Calculated properties

crystal & system & method & remark & result \\
\hline
gaseous ZnMe(CF3)⁺ & doublet, cation of: methyl(trifluoromethyl)zinc & ωB97X-D3(BJ) & - & Hirshfeld atomic charge of Zn 0.64 e; q$_{Hirshfeld}$(CH₃) 0.09 e; CF3 Hirshfeld charge 0.26 e; Hirshfeld spin density on Zn 0.05; methyl Hirshfeld spin population 0.26; sum of Hirshfeld atomic spin populations over the trifluoromethyl ligand 0.69 \\
solid Mo(C8H10)(CO)3 (C8H10 has SMILES Cc1cccc(C)c1) & hypothetical P21/m molecular crystal with 2 formula units in the primitive cell, packing taken from the Cr analog & rev-vdW-DF2 & this method missed its lab check on differences between like compounds & zero-point energy difference (gas − solid) -3.9 kJ/mol \\
wurtzite AlN with In on 33.3% of the cation sites & (0001) film at 0% biaxial strain, one quasi-random Al32In16N48 cell, uniform polarization reversal through the layered hexagonal structure & r²SCAN+rVV10 & - & volume per cation at the transition state 22.41 Å³; c/a (TS) 1.519; calculated energy gap (at the transition state) 2.3 eV \\
bare (0001) β-Si$_3$N$_4$ & surface Si atom (bonded to 3 N, and to O of the adsorbate; 0.2 Å below the adsorbate-free surface's top heavy atom) beside reacted EtOH (split into C2H5O (on Si) and H (on N)), θ = 0.67 nm⁻² & r²SCAN ΔSCF on r²SCAN+rVV10 geometries & its lab check passed, but had no case like this; the surface is metastable, as it has a lower form; other products may be lower & silicon 2p3/2 ionisation energy referred to the adsorbate-free surface's vacuum level after calibration against a single measured line 107.26 eV; Si 2p3/2 BE shift from the substrate signal 0.45 eV; initial-state contribution to the Si 2p3/2 core-level shift relative to the substrate peak 0.16 eV; screening component of the substrate-referenced silicon 2p3/2 binding-energy shift 0.29 eV \\
hcp-Ru STGB (11-24)[1-100] with Ta solute & substitutional at a Ru site 2.6 Å from the GB plane, one solute per 0.65 nm² & DFT-r2SCAN & this method missed its lab check & E$_{seg}$ relative to a substitutional site in bulk Ru (negative if bound) 0.03 eV \\
polar orthorhombic (Pca21) ZrO2 with Al on 6.25% of the cation sites, Ge on 3.12% of the cation sites and compensating vacancies on 1.56% of the O sites & stress-free, one quasi-random Zr29Al2GeO63 cell, lowest unconstrained path found for polarization reversal in 32 formula units & DFT (LDA) & not checked against measurements; the polar phase is strongly distorted; may be too low & energy barrier for polarization reversal 69.3 meV per formula unit \\
Ti(CH$_3$)Cl$_3$/C54-TiSi$_2$(131) (Si/Ti-terminated, axis convention a < b < c) & - & detailed balance with unit sticking on rev-vdW-DF2 & this method missed its lab check on binding energies; some starts fell apart, so it may be short-lived & desorption rate constant at 200 °C, log10(k/s⁻¹) -14.0; desorption rate constant at 300 °C, log10(k/s⁻¹) -8.4; desorption rate constant at 400 °C, log10(k/s⁻¹) -4.4 \\
proton-transfer transition state of the gas-phase ligand exchange TiBr4 + (CH3)2NNH2 → Ti(CH3N(CH3)NH)Br3 + HBr & singlet path & ωB97X-D3(BJ) & - & distance between the H and Br atoms of the bond being made 1.83 Å; Mayer bond order of the forming H-Br bond 0.52 \\